Computed values

compound; symmetry; case; method; remark; result
Ru at the coincidence interface of Cu(111) with N-terminated TiN(111); -; one solute atom per 0.66 nm², matched at 4:3 surface cells, rotated by 30°, TiN strained by -2.4% and -2.4%; r²SCAN; "not checked against measurements; an idealized interface, with no sites tried inside the TiN; the two sides sheared, so it depends on the coverage"; ΔE_seg (free surface) for a solute moving from a bulk Cu substitutional site onto the Cu fracture surface, negative if bound 0.15 eV
reaction Ru(C6H6)(chd)* + O* → Ru(cyclo[CH2CHCHCHCHCH])(C6H6)* + OH* on Ru(0001) precovered with 7.5 O per nm²; -; 1.59 nm² cell, chd: 1,3-cyclohexadiene; harmonic transition-state theory on rev-vdW-DF2; "this method missed its lab check on clean surfaces' barriers; may be too fast, as any rise to the separated fragments isn't counted"; "log10 of the forward reaction rate per site in s⁻¹ at unit coverages and 200 °C -1.1; log10 of the forward reaction rate per site in s⁻¹ at unit coverages and 300 °C 1.4; log10 of the forward reaction rate per site in s⁻¹ at unit coverages and 400 °C 3.2"
amorphous InGaZnO4 quenched at 270 K/ps; -; "O atom (bonded to 2 In and 1 Zn; to 2 In and 2 Zn without the defect; 2.90 Å from the defect) at an O vacancy (charge +2; the missing O was bonded to 1 In, 1 Ga and 1 Zn; nearest metals Zn at 1.7 Å, In at 2.1 Å, Ga at 2.9 Å, Zn at 3.2 Å and Zn at 3.5 Å)"; HSE06 on r2SCAN geometries; "such values missed their lab check; a learned potential made the glass; includes a lasting rearrangement of the glass"; ¹⁷O quadrupole coupling C_Q (eQV_zz/h) 5.47 MHz
an extra Cu atom in hydrogenated amorphous silicon carbonitride (SiCN:H) with 39% H; -; mean over cells' lowest sites; PBEsol on r2SCAN geometries; "not checked against measurements; the glass is a bond-switching model"; (+1/-1) thermodynamic transition level above the valence band edge 1.77 eV
Ga-Zn-O in the amorphous phase (Ga:Zn at. ratio 1:2); -; "O atom (bonded to 3 Zn; to 4 Zn without the defect; 2.88 Å from the defect) at interstitial H (charge +1; as a hydroxyl; nearest metals Zn at 2.3 Å, Zn at 2.4 Å, Ga at 2.5 Å, Zn at 2.5 Å and Zn at 2.6 Å)"; LAK on r2SCAN geometries; "such values missed their lab check; a learned potential made the glass"; ¹⁷O quadrupole coupling C_Q (eQV_zz/h) 3.62 MHz
monoclinic HfZrO4; Pc; V_O-V_Hf associate, polar orthorhombic phase, Hf and Zr in alternate (001) planes, charge -3, spin 1/2, on the O site with 2 Hf and 1 Zr at a mean 2.11 Å, about C1 symmetry, nucleus: Zr with 6 O at 2.02 to 2.28 Å, with the most spin; PBEsol on HSE06 geometries; -; Voronoi spin population of the atom 0.350 electrons
an isolated pair of neutral Rh and Ag atoms; -; lowest electronic state found, spin-unrestricted; scalar-relativistic LDA; unlike r2SCAN's; excess of α over β electrons at an interatomic distance of 1.3 Å 0.00
reaction MoO2(OH)2(g) + e⁻ → MoO2(OH)⁺(g) + OH⁻(g) + e⁻; -; -; CCSD(T)//ωB97X-D3(BJ); "not checked against measurements; some of this molecule's thresholds have a large triples correction"; thermodynamic threshold energy at 0 K 11.75 eV
monoclinic HfO2; P21/c; N on O's site next to a vacancy of O, charge 0, spin 1/2, on the O site with 4 Hf at a mean 2.20 Å and the O site with 3 Hf at a mean 2.08 Å, about C1 symmetry, nucleus: Hf with 5 O at 2.05 to 2.25 Å and 1 N at 2.08 Å, 3.44 Å from the atom with the most spin; HSE06; "hardly checked against measurements for such a metal; the orbital term is left out, and may be large; the isotropic part lacks core polarization"; "smallest-magnitude principal value of the ¹⁷⁷Hf hyperfine tensor 27.5 MHz; ¹⁷⁷Hf A-tensor eigenvalue of intermediate magnitude 31.8 MHz; hafnium-177 hyperfine interaction tensor eigenvalue farthest from zero 51.7 MHz"
cubic GaAs; F-43m; C_Ga substitutional defect at a 90° Shockley partial with Ga core, Burgers vector 1/6⟨112⟩, line along ⟨110⟩, glide plane (111), core structure: glide set, with the double-period reconstruction, one defect per 16.0 Å of line; r²SCAN; -; "shortest interatomic distance to C at the core in charge state +1 2.05 Å; Löwdin charge on C at the dislocation core in charge state +1 -0.53 e; distance from the dislocation core center to the most stable site, q = +1 3.1 Å; Voronoi excess volume, before segregation, of its most favourable core site at charge +1 3.8 %"
H-covered Si(001)-(2×1) with unrebonded SB step edges, apart from the reacting sites; -; reaction SiH2Cl2(g) → SiHCl2* + H* (dissociative adsorption) at two neighbouring atoms of a step's edge (bare Si and bare Si), 4.73 nm² cell; RPBE//r2SCAN+rVV10; "r2SCAN+rVV10 missed its lab check on barriers; a spin crossing wasn't calculated"; "forward reaction barrier from the adsorbed state 0.34 eV; transition-state energy relative to the separated reactants 0.59 eV; reverse activation barrier E_a(rev) 2.08 eV; overall kinetic barrier (largest cumulative energy climb between any state and a later one) 0.59 eV"
single Sb atom on free-standing monolayer 1H-TaS2 with a single Ta vacancy; -; at its deepest site; rev-vdW-DF2; -; "absolute out-of-plane displacement from the sheet mid-plane 0.00 Å; Bader charge of Sb 1.23 e; local magnetic moment on the Sb atom from Hirshfeld partitioning 0.00 Bohr magnetons; M_tot 0 Bohr magnetons; nearest-neighbour Sb–S distance 2.61 Å; nearest-neighbour Sb–Ta distance 3.44 Å"
fcc Rh(111)/TiN(111)/fcc Rh(111) junction with 11 atomic layers of N-terminated rock-salt TiN; -; listed from the bottom up, matched at 9:7:9 surface cells, strained by up to 1.2%, each crystal's close-packed rows turned from the last one's by 19° then 19°, the two leads twinned; r2SCAN + Landauer transport; "this method missed its lab check on sharp joins of pure metals; an idealized interface; it has moments that may be an artifact"; "AR 2.34 fΩ m²; mean electron reflectance 83.7 %; Landauer conductance per unit area 0.3577 ×10¹⁵ S/m²"
reaction dmap* → CH3N(CH3)CH2C(CH3)O* + H* on Ni/Si-terminated NiSi(111) precovered with 10.4 O per nm²; -; 1.16 nm² cell, dmap: 1-dimethylamino-2-propoxide; RPBE//rev-vdW-DF2; "the surface itself rearranges; the layer rearranges into a lower form than its reference; the layer has a lower arrangement that the search missed; the search may have missed a lower arrangement of the layer; may include a further rebuilding of the surface"; E_a,rev (from separately adsorbed products) 2.03 eV
C54 TiSi2(001) / 3 atomic planes of Ta-terminated rock-salt TaN(111) / bcc Mo(110) junction; -; listed from the bottom up, matched at 6:14:16 surface cells, strained by up to 2.5%, each crystal's close-packed rows turned from the last one's by 18° then 0°, with a the shortest axis and c the longest; r²SCAN; an idealized interface; "sum of net atomic Bader charges in the bottom TiSi2 per unit area -2.1 e/nm²; areal Bader charge density of the TaN 4.2 e/nm²; net Bader charge of the upper Mo normalised to interface area -2.1 e/nm²"
self-trapped holes (a peroxide at charge +2) in amorphous Ga-Zn oxide (Ga:Zn = 5:1); -; on atoms within a few Å of an O site at the top of the valence band, originally bonded to Ga at 1.88 Å, Ga at 1.91 Å, Zn at 1.92 Å, Fermi level at the conduction band minimum, against the perfect film; DD-PBE0; "a learned potential made the glass; not checked against measurements, and a related check on crystals missed; a single hole may be bound too weakly; one site in one model"; E^f (q = +1) 3.63 eV
amorphous In-Ga-Zn-O (In:Ga:Zn = 3:1:2); -; "In atom (bonded to 6 O; 3.02 Å from the defect) at interstitial H (charge -1; as a hydroxyl; nearest metals Zn at 2.3 Å, Ga at 2.4 Å, Zn at 2.7 Å, In at 2.8 Å and Ga at 2.8 Å)"; HSE06 on r2SCAN geometries; "such values missed their lab check, which had only other elements; a learned potential made the glass; it may ionize in a larger cell; metals trap two of the electrons, and in HSE06 such forms are almost never as stable as charge +1; includes a lasting rearrangement of the glass"; ¹¹⁵In quadrupole coupling C_Q (eQV_zz/h) -279 MHz
first transition state in the aqueous cleavage of the Si-Si bond of SiH2(OH)-SiH2F (a cluster model of silicon) by OH⁻; -; "3 further explicit waters, etchant at 1 mol/L, associative path; at this point: Si-O forms and H transfer"; B3LYP-D4/C-PCM; -; "interatomic distance r(Si-Si) for the bond to the departing group 2.341 Å; modulus of the imaginary frequency ω_i 93 cm-1; length of the partially formed Si-O bond 2.503 Å; angle between the incoming and leaving groups at the reaction center 74 degrees"
isolated Ni⁰–Ga⁰ atom pair; -; lowest electronic state found, relative to the separate atoms; scalar-relativistic r2SCAN; not checked against measurements; energy relative to the separated atoms at R = 2 Å -1.826 eV
cubic RuSi; Pm-3m; freestanding nanowire (growth direction [100], diameter 0.93 nm), 16 atoms per repeat, as Ru8Si8; RPBE on rescaled r2SCAN geometries; not checked against measurements; "energy per atom relative to the bulk crystal at 0 K 0.646 eV per atom; (E − E_bulk)/A at 0 K (A the nominal surface area) 1.90 J m⁻²"
bare Rh(111) surface; -; ordered monolayer of the thiol C12H26S (R-SH → RS* + ½ H2, R = dodecyl), 4.02 molecules per nm², 1 per cell; r2SCAN+rVV10 on rev-vdW-DF2 geometries; "this kind of calculation missed its lab check; such changes were mostly too negative"; ΔWF upon coating -1.56 eV
the gas-phase reaction B(NEtMe)3 + H2S → B(NEtMe)2(SH) + HNEtMe; -; -; r2SCAN-D4//PBE0-D3(BJ); not checked against measurements; ΔH_rxn at 298 K 17.1 kJ mol⁻¹
SiO2 on Si(110); -; Si dangling bond (backed by three Si, a centre of the Pb family) near the interface, 0.9 Å into the Si from interface 1, total charge 0, reaction: Si• + NH3 → Si-NH2 + H; r2SCAN + transition-state theory with a kT/h prefactor; "one path at one site in one model; the released atom ends up bonded, not free; an end point may not be fully relaxed; more than one step, with one saddle converged; not checked against measurements"; "base-10 logarithm of the reverse rate constant (s⁻¹) including zero-point energy at 125 °C 6.8; base-10 logarithm of the reverse rate constant (s⁻¹) including zero-point energy at 400 °C 9.5"
amorphous In-Ga-Zn-O (In:Ga:Zn = 1:1:2); -; "Zn atom (neighbours O at 1.89, 1.92 and 1.97 Å; nearest metal Zn at 2.69 Å; 2.05 Å from the defect) at an O vacancy holding one H (charge 0; as H on metal; the missing O was bonded to 2 In and 2 Zn; nearest metals In at 1.9 Å, Zn at 2.0 Å, Zn at 2.2 Å, In at 2.7 Å and Zn at 3.5 Å)"; r²SCAN; "not checked against measurements; a learned potential made the glass; the isotropic part lacks core polarization; this form is never the stable one in HSE06"; "isotropic HFCC of ⁶⁷Zn -11.6 MHz; ⁶⁷Zn hyperfine coupling A_xx (smallest-magnitude principal value) -5.2 MHz; ⁶⁷Zn hyperfine tensor eigenvalue of second-largest magnitude -13.2 MHz; ⁶⁷Zn hyperfine principal value (largest in magnitude) -16.3 MHz"
wurtzite GaN doped with 4.17% Lu on the cation sites; -; stress-free, one quasi-random Ga46Lu2N48 cell, single domain; r2SCAN+rVV10; -; "frozen-ion piezoelectric constant e33 -0.87 C m⁻²; relaxed-ion minus clamped-ion piezoelectric constant e33 1.74 C m⁻²; clamped-ion elastic modulus C33 448 GPa"
hydroxylated (-111) surface of monoclinic ZrO2 with 4.5 bridging OH groups per nm²; -; "loss peak (mostly the O-H stretch of OH bonded to two Zr; the higher in wavenumber of 2 such) in the infrared difference spectrum (after less before, reacting groups only, field normal to the surface, 20 cm-1 line width) of the step O-H* + MoO2Cl2 → O-MoO2Cl* + HCl, 1.3 nm² cell"; r2SCAN+rVV10; "not checked against measurements; the product may have lower forms"; lost infrared intensity, normalised to one cell and quoted for a single line of matching height 18 km/mol
amorphous In-Ga-Zn-O (In:Ga:Zn = 1:2:1); -; "Zn atom (neighbours O at 1.88, 1.92 and 2.00 Å; nearest metal Ga at 3.10 Å; 2.35 Å from the defect) at an O vacancy (charge +1; the missing O was bonded to 1 In, 1 Ga and 1 Zn; nearest metals Ga at 1.9 Å, Zn at 2.3 Å, In at 2.5 Å, Ga at 3.2 Å and Zn at 3.2 Å)"; HSE06 on r2SCAN geometries; "not checked against measurements; a learned potential made the glass; the isotropic part lacks core polarization; this form is never the stable one in HSE06"; "isotropic HFCC of ⁶⁷Zn 13.5 MHz; ⁶⁷Zn hyperfine coupling A_xx (smallest-magnitude principal value) 11.8 MHz; ⁶⁷Zn hyperfine tensor eigenvalue of second-largest magnitude 13.0 MHz; ⁶⁷Zn hyperfine principal value (largest in magnitude) 15.8 MHz"
gaseous S(OH)2; -; name: dihydroxosulfur; ωB97M-V without VV10//ωB97X-D3(BJ); -; dipole moment 0.61 D
bare Mo(110); -; "reaction Mo(CO)6 → Mo(CO)5* + CO* at a full inhibitor layer of butanal (bound by butanal → C4H7O* + ½ H2; 5.9 per nm²), less one molecule per cell,, 1.54 nm² cell"; r2SCAN+rVV10; -; "shorter of the two reacting Mo-C distances at the TS 2.51 Å; reacting Mo-C distance at the transition state (longer of two) 2.91 Å; reacting molybdenum–molybdenum internuclear distance in the activated complex 5.05 Å"
the gas-phase reaction Zr(tBu)4 → ZrH(tBu)3 + Me2C=CH2; -; -; ωB97M-V//PBE0-D3(BJ); not checked against measurements; "ΔH_rxn at 298 K 88.0 kJ mol⁻¹; Gibbs energy change on reaction at 298 K and 1 bar 33 kJ mol⁻¹; Gibbs energy change on reaction at 500 K and 1 bar -6 kJ mol⁻¹; Gibbs energy change on reaction at 700 K and 1 bar -44 kJ mol⁻¹"
aq. reaction producing Si(OH)3(NH2) + SiF3(OH) from H2O + Si(OH)3(NHSiF3); -; undissociated molecules at 1 mol/L in pure water, no explicit solvent; ωB97M-V/SMD//B3LYP-D4; checked against only a few measurements; "Gibbs free energy of reaction at 25 °C -31.3 kJ mol⁻¹; electronic energy difference ΔE_el (products minus reactants) -13.3 kJ mol⁻¹"
free-standing monolayer PdSe2 (pentagonal); -; -; G₀W₀@r2SCAN; -; calculated band gap, E_g 2.54 eV